{"formula": "chromium–krypton neutral-atom pair in isolation", "case": "head-on impact, CM-frame energies, lowest electronic state obtained", "xc": "scalar-relativistic PBE0", "remark": "not checked against measurements", "distance of closest approach (at 1000 eV) [Å]": 0.564, "distance of closest approach (at 3000 eV) [Å]": 0.3901}
{"formula": "iodine–lutetium neutral-atom pair in isolation", "case": "head-on impact, CM-frame energies, lowest electronic state obtained", "xc": "scalar-relativistic ωB97M-V", "remark": "not checked against measurements", "distance of closest approach (at 1 eV) [Å]": 2.069, "distance of closest approach (at 3 eV) [Å]": 1.993, "distance of closest approach (at 10 eV) [Å]": 1.822, "distance of closest approach (at 30 eV) [Å]": 1.583, "distance of closest approach (at 100 eV) [Å]": 1.265, "distance of closest approach (at 300 eV) [Å]": 0.994}
{"formula": "germanium–bromine neutral-atom pair in isolation", "case": "head-on impact, CM-frame energies, lowest electronic state obtained", "xc": "scalar-relativistic ωB97M-V", "remark": "not checked against measurements", "distance of closest approach (at 1 eV) [Å]": 1.760, "distance of closest approach (at 3 eV) [Å]": 1.689, "distance of closest approach (at 10 eV) [Å]": 1.537, "distance of closest approach (at 30 eV) [Å]": 1.327, "distance of closest approach (at 100 eV) [Å]": 1.052, "distance of closest approach (at 300 eV) [Å]": 0.816}
{"formula": "cesium–thallium neutral-atom pair in isolation", "case": "head-on impact, CM-frame energies, lowest electronic state obtained", "xc": "scalar-relativistic r2SCAN", "remark": "not checked against measurements", "distance of closest approach (at 300 eV) [Å]": 1.055, "distance of closest approach (at 1000 eV) [Å]": 0.790, "distance of closest approach (at 3000 eV) [Å]": 0.579}
{"formula": "an isolated pair of neutral He and Kr atoms", "case": "lowest electronic state found, head-on collision, by centre-of-mass energy", "xc": "scalar-relativistic ωB97M-V", "remark": "the same calculation in r2SCAN missed its lab check on noble gases' repulsion below 80 eV", "distance of closest approach (at 1000 eV) [Å]": 0.2413, "distance of closest approach (at 3000 eV) [Å]": 0.1377}
{"formula": "chromium–niobium neutral-atom pair in isolation", "case": "head-on impact, CM-frame energies, lowest electronic state obtained", "xc": "scalar-relativistic Hartree-Fock", "remark": "not checked against measurements", "distance of closest approach (at 3000 eV) [Å]": 0.4051}
{"formula": "niobium–indium neutral-atom pair in isolation", "case": "head-on impact, CM-frame energies, lowest electronic state obtained", "xc": "scalar-relativistic CCSD(T)", "remark": "not checked against measurements", "distance of closest approach (at 3000 eV) [Å]": 0.4946}
{"formula": "zinc–lutetium neutral-atom pair in isolation", "case": "head-on impact, CM-frame energies, lowest electronic state obtained", "xc": "scalar-relativistic CCSD(T)", "remark": "not checked against measurements; less sure, as one determinant describes the pair poorly", "distance of closest approach (at 3 eV) [Å]": 2.022}
{"formula": "fluorine–tellurium neutral-atom pair in isolation", "case": "head-on impact, CM-frame energies, lowest electronic state obtained", "xc": "scalar-relativistic MP2", "remark": "not checked against measurements", "distance of closest approach (at 1000 eV) [Å]": 0.4874, "distance of closest approach (at 3000 eV) [Å]": 0.3195}
{"formula": "magnesium–copper neutral-atom pair in isolation", "case": "head-on impact, CM-frame energies, lowest electronic state obtained", "xc": "scalar-relativistic Hartree-Fock", "remark": "not checked against measurements", "distance of closest approach (at 1 eV) [Å]": 2.055, "distance of closest approach (at 3 eV) [Å]": 1.759, "distance of closest approach (at 10 eV) [Å]": 1.413, "distance of closest approach (at 30 eV) [Å]": 1.134, "distance of closest approach (at 100 eV) [Å]": 0.877, "distance of closest approach (at 300 eV) [Å]": 0.656}
{"formula": "an isolated pair of neutral Ni and Y atoms", "case": "lowest electronic state found, head-on collision, by centre-of-mass energy", "xc": "scalar-relativistic PBE0", "remark": "not checked against measurements", "distance of closest approach (at 1000 eV) [Å]": 0.596, "distance of closest approach (at 3000 eV) [Å]": 0.4155}
{"formula": "technetium–lutetium neutral-atom pair in isolation", "case": "head-on impact, CM-frame energies, lowest electronic state obtained", "xc": "scalar-relativistic LDA", "remark": "not checked against measurements", "distance of closest approach (at 1000 eV) [Å]": 0.700, "distance of closest approach (at 3000 eV) [Å]": 0.519}
{"formula": "neon–tellurium neutral-atom pair in isolation", "case": "head-on impact, CM-frame energies, lowest electronic state obtained", "xc": "scalar-relativistic MP2", "remark": "not checked against measurements", "distance of closest approach (at 1000 eV) [Å]": 0.502, "distance of closest approach (at 3000 eV) [Å]": 0.3334}
{"formula": "krypton–gold neutral-atom pair in isolation", "case": "head-on impact, CM-frame energies, lowest electronic state obtained", "xc": "scalar-relativistic r2SCAN", "remark": "not checked against measurements", "distance of closest approach (at 1 eV) [Å]": 2.227, "distance of closest approach (at 3 eV) [Å]": 1.996, "distance of closest approach (at 10 eV) [Å]": 1.728, "distance of closest approach (at 30 eV) [Å]": 1.475, "distance of closest approach (at 100 eV) [Å]": 1.194, "distance of closest approach (at 300 eV) [Å]": 0.953}
{"formula": "magnesium–bismuth neutral-atom pair in isolation", "case": "head-on impact, CM-frame energies, lowest electronic state obtained", "xc": "scalar-relativistic r2SCAN", "remark": "not checked against measurements; lacks spin-orbit coupling, which matters here", "distance of closest approach (at 1 eV) [Å]": 2.166, "distance of closest approach (at 3 eV) [Å]": 1.970, "distance of closest approach (at 10 eV) [Å]": 1.677, "distance of closest approach (at 30 eV) [Å]": 1.372, "distance of closest approach (at 100 eV) [Å]": 1.064}
{"formula": "manganese–antimony neutral-atom pair in isolation", "case": "head-on impact, CM-frame energies, lowest electronic state obtained", "xc": "scalar-relativistic r2SCAN", "remark": "not checked against measurements", "distance of closest approach (at 1000 eV) [Å]": 0.614, "distance of closest approach (at 3000 eV) [Å]": 0.4376}
{"formula": "an isolated pair of neutral Nb and Ru atoms", "case": "lowest electronic state found, head-on collision, by centre-of-mass energy", "xc": "scalar-relativistic Hartree-Fock", "remark": "not checked against measurements", "distance of closest approach (at 3 eV) [Å]": 1.800, "distance of closest approach (at 10 eV) [Å]": 1.555, "distance of closest approach (at 30 eV) [Å]": 1.350, "distance of closest approach (at 100 eV) [Å]": 1.117, "distance of closest approach (at 300 eV) [Å]": 0.905, "distance of closest approach (at 1000 eV) [Å]": 0.676}
{"formula": "boron–niobium neutral-atom pair in isolation", "case": "head-on impact, CM-frame energies, lowest electronic state obtained", "xc": "scalar-relativistic MP2", "remark": "not checked against measurements", "distance of closest approach (at 1000 eV) [Å]": 0.3774, "distance of closest approach (at 3000 eV) [Å]": 0.2332}
{"formula": "magnesium–ruthenium neutral-atom pair in isolation", "case": "head-on impact, CM-frame energies, lowest electronic state obtained", "xc": "scalar-relativistic MP2", "remark": "not checked against measurements", "distance of closest approach (at 3 eV) [Å]": 1.734, "distance of closest approach (at 10 eV) [Å]": 1.498, "distance of closest approach (at 30 eV) [Å]": 1.245, "distance of closest approach (at 100 eV) [Å]": 0.978, "distance of closest approach (at 300 eV) [Å]": 0.731, "distance of closest approach (at 3000 eV) [Å]": 0.3347}
{"formula": "carbon–silicon neutral-atom pair in isolation", "case": "head-on impact, CM-frame energies, lowest electronic state obtained", "xc": "scalar-relativistic CCSD(T)", "remark": "not checked against measurements; less sure, as one determinant describes the pair poorly", "distance of closest approach (at 1 eV) [Å]": 1.292, "distance of closest approach (at 3 eV) [Å]": 1.237, "distance of closest approach (at 10 eV) [Å]": 1.114}
{"formula": "iridium–thallium neutral-atom pair in isolation", "case": "head-on impact, CM-frame energies, lowest electronic state obtained", "xc": "scalar-relativistic CCSD(T)", "remark": "not checked against measurements; lacks spin-orbit coupling, which matters here", "distance of closest approach (at 30 eV) [Å]": 1.566, "distance of closest approach (at 100 eV) [Å]": 1.295}
{"formula": "aluminum–cadmium neutral-atom pair in isolation", "case": "head-on impact, CM-frame energies, lowest electronic state obtained", "xc": "scalar-relativistic ωB97M-V", "remark": "not checked against measurements", "distance of closest approach (at 1000 eV) [Å]": 0.528, "distance of closest approach (at 3000 eV) [Å]": 0.3574}
{"formula": "chlorine–selenium neutral-atom pair in isolation", "case": "head-on impact, CM-frame energies, lowest electronic state obtained", "xc": "scalar-relativistic Hartree-Fock", "remark": "not checked against measurements", "distance of closest approach (at 1 eV) [Å]": 1.771, "distance of closest approach (at 3 eV) [Å]": 1.673, "distance of closest approach (at 10 eV) [Å]": 1.500, "distance of closest approach (at 30 eV) [Å]": 1.290, "distance of closest approach (at 100 eV) [Å]": 1.019, "distance of closest approach (at 300 eV) [Å]": 0.750}
{"formula": "beryllium–hafnium neutral-atom pair in isolation", "case": "head-on impact, CM-frame energies, lowest electronic state obtained", "xc": "scalar-relativistic MP2", "remark": "not checked against measurements", "distance of closest approach (at 300 eV) [Å]": 0.573, "distance of closest approach (at 1000 eV) [Å]": 0.3826, "distance of closest approach (at 3000 eV) [Å]": 0.245}
{"formula": "carbon–zirconium neutral-atom pair in isolation", "case": "head-on impact, CM-frame energies, lowest electronic state obtained", "xc": "scalar-relativistic CCSD(T)", "remark": "not checked against measurements", "distance of closest approach (at 1 eV) [Å]": 1.336, "distance of closest approach (at 3 eV) [Å]": 1.290, "distance of closest approach (at 10 eV) [Å]": 1.182, "distance of closest approach (at 30 eV) [Å]": 1.028, "distance of closest approach (at 300 eV) [Å]": 0.605, "distance of closest approach (at 1000 eV) [Å]": 0.3972}
{"formula": "sulfur–technetium neutral-atom pair in isolation", "case": "head-on impact, CM-frame energies, lowest electronic state obtained", "xc": "scalar-relativistic LDA", "remark": "not checked against measurements", "distance of closest approach (at 1 eV) [Å]": 1.566, "distance of closest approach (at 3 eV) [Å]": 1.519, "distance of closest approach (at 10 eV) [Å]": 1.407, "distance of closest approach (at 30 eV) [Å]": 1.237, "distance of closest approach (at 100 eV) [Å]": 1.002, "distance of closest approach (at 300 eV) [Å]": 0.780}
{"formula": "nickel–bromine neutral-atom pair in isolation", "case": "head-on impact, CM-frame energies, lowest electronic state obtained", "xc": "scalar-relativistic Hartree-Fock", "remark": "not checked against measurements", "distance of closest approach (at 1000 eV) [Å]": 0.576, "distance of closest approach (at 3000 eV) [Å]": 0.3999}
{"formula": "zirconium–lanthanum neutral-atom pair in isolation", "case": "head-on impact, CM-frame energies, lowest electronic state obtained", "xc": "scalar-relativistic r2SCAN", "remark": "not checked against measurements", "distance of closest approach (at 300 eV) [Å]": 0.968, "distance of closest approach (at 1000 eV) [Å]": 0.706, "distance of closest approach (at 3000 eV) [Å]": 0.507}
{"formula": "iron–niobium neutral-atom pair in isolation", "case": "head-on impact, CM-frame energies, lowest electronic state obtained", "xc": "scalar-relativistic CCSD(T)", "remark": "not checked against measurements; less sure, as one determinant describes the pair poorly", "distance of closest approach (at 1 eV) [Å]": 1.547, "distance of closest approach (at 3 eV) [Å]": 1.484, "distance of closest approach (at 10 eV) [Å]": 1.359, "distance of closest approach (at 30 eV) [Å]": 1.199}
{"formula": "bromine–cesium neutral-atom pair in isolation", "case": "head-on impact, CM-frame energies, lowest electronic state obtained", "xc": "scalar-relativistic LDA", "remark": "not checked against measurements", "distance of closest approach (at 1 eV) [Å]": 2.118, "distance of closest approach (at 3 eV) [Å]": 2.032, "distance of closest approach (at 10 eV) [Å]": 1.836, "distance of closest approach (at 30 eV) [Å]": 1.563, "distance of closest approach (at 100 eV) [Å]": 1.236, "distance of closest approach (at 300 eV) [Å]": 0.946}
{"formula": "an isolated pair of neutral Sn and Sb atoms", "case": "lowest electronic state found, head-on collision, by centre-of-mass energy", "xc": "scalar-relativistic LDA", "remark": "not checked against measurements", "distance of closest approach (at 1000 eV) [Å]": 0.730, "distance of closest approach (at 3000 eV) [Å]": 0.528}
{"formula": "an isolated pair of neutral Rb and Rh atoms", "case": "lowest electronic state found, head-on collision, by centre-of-mass energy", "xc": "scalar-relativistic PBE0", "remark": "not checked against measurements", "distance of closest approach (at 1000 eV) [Å]": 0.659, "distance of closest approach (at 3000 eV) [Å]": 0.4689}